First-principles data

formula  symmetry  case  theory  remark  result
Fr<sub>2</sub>LiInCl<sub>6</sub>  #225  In-site Zn (Zn<sub>In</sub>), substituted fraction x = 1/4  r2SCAN  -  net magnetic moment of the simulation cell (spin only) 1 μB; maximum spin magnetic moment on a single atom 0.117 μB
Tl<sub>2</sub>ZrBr<sub>6</sub>  #148  atomically thin sheet, 2 layers thick  HISS+SOC  -  valence band maximum below the vacuum level 7.67 eV
Ca<sub>3</sub>Pd<sub>2</sub>  #127  neutral N interstitial (N<sub>i</sub>), simulation box of 30 atoms  r2SCAN  -  maximum host-atom displacement Δr<sub>max</sub> 0.423 Å
Y<sub>2</sub>Sc<sub>3</sub>AlN<sub>6</sub>  #6  N-site C (C<sub>N</sub>) (site 1 of 6), substituted fraction x = 1/12  r²SCAN+rVV10  -  theoretical maximum bandgap in the neighbourhood of the Fermi energy 0.204 eV; theoretical E<sub>LUMO</sub> − E<sub>HOMO</sub> 0.000 eV
CaZn<sub>2</sub>AlSi(100) surface  #119  thickness t = 8.0 Å  r2SCAN  -  electron work function 4.04 eV
V<sub>4</sub>InC<sub>2</sub>Sb(11-20) surface  #187  thickness t = 7.7 Å  HSE06  -  theoretical band gap 0.00 eV
W<sub>3</sub>MoS<sub>6</sub>Se<sub>2</sub>  #44  Se-site Te (Te<sub>Se</sub>), substituted fraction x = 1/4  GW (G0W0@r²SCAN)  -  theoretical maximum bandgap in the neighbourhood of the Fermi energy 1.175 eV; theoretical E<sub>LUMO</sub> − E<sub>HOMO</sub> 1.175 eV
BaCaGe(100) surface  #62  thickness t = 4.2 Å  PBEsol  -  electron affinity (EA) 2.14 eV
In<sub>2</sub>TeMoO<sub>8</sub>  #65  -  MACE-MPA-0 (machine-learned potential)  without LO-TO splitting  highest phonon wavenumber at q = 0 (without LO–TO splitting) 701 cm^-1
Ag<sub>2</sub>CuAlSe<sub>4</sub>  #82  Cu-site Mg (Mg<sub>Cu</sub>), substituted fraction x = 1/4  PBEsol  -  substitution energy -2.10 eV
Li<sub>2</sub>Ba<sub>2</sub>SbBi(11-20) surface  #187  thickness t = 12.3 Å  PET-OMat-S (machine-learned potential)  -  surface energy γ 0.56 J m-2
Sc<sub>8</sub>C<sub>3</sub>Se<sub>4</sub>O  #166  neutral H interstitial (H<sub>i</sub>), 32-atom host supercell, chemical potentials taken from the elemental phases  PET-OMat-S (machine-learned potential)  -  formation energy 0.29 eV
Y2Pt9Ag  P4/mmm  neutral Y vacancy, 24-atom cell, from the pure elements  MACE-MPA-0 (machine-learned potential)  -  formation energy 5.41 eV
RuWO<sub>5</sub>  #51  neutral F interstitial (F<sub>i</sub>), 28-atom host supercell, chemical potentials taken from the elemental phases  PBEsol  -  formation energy -0.29 eV
AsP  #156  -  r²SCAN+D3(BJ)  -  electronic DOS in a window of about ±0.2 eV centered on the Fermi energy 0.119 states/eV per atom
Co<sub>4</sub>Ga<sub>3</sub>Ge(110) surface  #123  thickness t = 10.0 Å  HSE12  -  theoretical band gap 0.00 eV
SrCa<sub>3</sub>Ag<sub>3</sub>Pd  #25  -  SOGGA  doubtful: it includes the strain energy of another functional's geometry  energy of mixing ΔE<sub>mix</sub> (reference states: SrCa<sub>3</sub>Pd<sub>4</sub> and SrCa<sub>3</sub>Ag<sub>4</sub>, both in space group P4/mmm) -3.434 meV per atom
Fe<sub>2</sub>Ir<sub>5</sub>Ni<sub>2</sub>  -  thin film exposing the (001) face, ≈11-Å-thick layer with the outermost Fe substituted by Ru, indices in the ordered crystal's lattice basis  HSE06  -  theoretical band gap 0.00 eV
In<sub>3</sub>B<sub>2</sub>PAs<sub>4</sub>(100) surface  #44  thickness t = 3.8 Å  r²SCAN+SOC  -  electron affinity (EA) 3.95 eV
Hf<sub>2</sub>TiS<sub>2</sub>Se<sub>4</sub>  #164  Hf-site Nb (Nb<sub>Hf</sub>), substituted fraction x = 1/8  r²SCAN+D3(BJ)  -  electronic DOS in a window of about ±0.4 eV centered on the Fermi energy 0.328 states/eV per atom
AuCu<sub>2</sub>  #194  neutral C interstitial (C<sub>i</sub>), simulation box of 36 atoms  r2SCAN  -  maximum host-atom displacement Δr<sub>max</sub> 0.601 Å
Ba2AgZn3Sb4  P-4m2  -  HSE06  doubtful  electronic DOS in a window of about ±0.4 eV centered on the Fermi energy 0.235 states/eV per atom
LuSc3HfN4  Cm  -  PET-OMat-S (machine-learned potential)  -  ΔH<sub>f</sub> -1.71 eV per atom
Cd<sub>2</sub>ZrO<sub>4</sub>  #95  -  MACE-MPA-0 (machine-learned potential)  -  average volume per atom 14.9 Å3/atom
TaCrB<sub>4</sub>  #191  Cr-site Cu (Cu<sub>Cr</sub>), substituted fraction x = 1/4  MS-B86bl  doubtful: it includes the strain energy of another functional's geometry  substitution energy 1.88 eV
NbRh(010) surface  #11  thickness t = 9.1 Å  r2SCAN  -  electronic DOS in a window of about ±0.2 eV centered on the Fermi energy 1.027 states/eV per atom
cubic NaO<sub>3</sub>Cl  -  Na-site Sr (Sr<sub>Na</sub>), substituted fraction x = 1/8  HSE06  doubtful: it includes the strain energy of another functional's geometry  substitution energy 1.18 eV
Sc<sub>2</sub>HfIr<sub>3</sub>(110) surface  #123  thickness t = 8.8 Å  r2SCAN  -  average distance from each atom to its closest neighbor 2.718 Å; distance between the top and bottom atomic planes of the slab 6.957 Å; minimum nearest-neighbour distance 2.628 Å
CrIr(110) surface  #123  thickness t = 16.8 Å  r2SCAN  doubtful: the run may have ended in a false, metastable or unconverged electronic or spin state  spin polarization near the Fermi level 24.85 %; maximum spin magnetic moment on a single atom 3.189 μB
CaO4Cl2  Ccce  sheet, 2 layers  r²SCAN+D3(BJ)  -  cleaving energy 0.33 J m-2
AuAsTe  #8  -  LDA  -  electronic DOS in a window of about ±0.2 eV centered on the Fermi energy 0.313 states/eV per atom; average Fermi velocity 7.141 10⁵ m/s
BaRuPtO<sub>6</sub>(11-20) surface  #149  thickness t = 10.5 Å  r²SCAN+rVV10  -  valence band maximum below the vacuum level 5.65 eV